Simulation summary

[PET-OMat-S+D3(BJ) (machine-learned potential)] triclinic InSb5Te9 [P1], neutral Sb self-interstitial, 30-site supercell, all Δμ = 0 relative to the elemental phases: defect formation enthalpy ΔHf = 1.7 eV
[r2SCAN+rVV10] rhombohedral Sr3RuO6 [R-3], neutral O-site vacancy (site 2 of 2), 40-site supercell, all Δμ = 0 relative to the elemental phases (remark: doubtful: it includes the strain energy of another functional's geometry): defect formation enthalpy ΔHf = 2.0 eV
[PBEsol] rhombohedral LaPtNiAl [R3m], neutral Ni-on-Pt antisite, 32-site supercell, all Δμ = 0 relative to the elemental phases: defect formation enthalpy ΔHf = 1.3 eV
[MACE-MPA-0 (machine-learned potential)] hexagonal Nb4C2SiSn [P-6m2], neutral Nb-on-Si antisite, 32-site supercell, all Δμ = 0 relative to the elemental phases: defect formation enthalpy ΔHf = 2.3 eV
[AM05] Mg2OS [Pmmn], neutral H interstitial, 32-atom cell, from the pure elements (remark: doubtful: it includes the strain energy of another functional's geometry): defect formation enthalpy ΔHf = 3.3 eV
[r2SCAN] tetragonal Y5Ag2In [I4/mcm], neutral O interstitial, 32-site supercell, all Δμ = 0 relative to the elemental phases: defect formation enthalpy ΔHf = -6.6 eV
[HSE06] orthorhombic V4C2Si [Cmcm], neutral vanadium-site vacancy (3-fold site), 42-site supercell, all Δμ = 0 relative to the elemental phases (remark: doubtful: it includes the strain energy of another functional's geometry): defect formation enthalpy ΔHf = 3.6 eV
[LDA] rhombohedral Cd4Zn3SeTe6 [R3m], neutral Te-site vacancy (site 4 of 6), 42-site supercell, all Δμ = 0 relative to the elemental phases (remark: doubtful: it includes the strain energy of another functional's geometry): defect formation enthalpy ΔHf = 2.8 eV
[mBEEF] ZrReS4, neutral Re-on-Zr antisite in a sheet, 36-site supercell, all Δμ = 0 relative to the elemental phases (remark: doubtful: it includes the strain energy of another functional's geometry): defect formation enthalpy ΔHf = 2.6 eV
[HSE06] monoclinic PdTe2O5 [C2/c], neutral O-site vacancy (site 1 of 3), 32-site supercell, all Δμ = 0 relative to the elemental phases: defect formation enthalpy ΔHf = 2.0 eV
[HSE06] orthorhombic ordered Hf0.25Zr0.75 [Pmm2], neutral C interstitial, supercell size: 32 atoms, chemical potential limit: Zr-rich (remark: doubtful: it includes the strain energy of another functional's geometry): defect formation enthalpy ΔHf = -2.1 eV
[PBEsol] Ru6IrAg [P4/mmm], neutral O interstitial, 32-atom cell, from the pure elements: defect formation enthalpy ΔHf = 0.0 eV